Computed values

## F3MnNa [Imma]
HSE06 results
calculated energy gap: 4.7 eV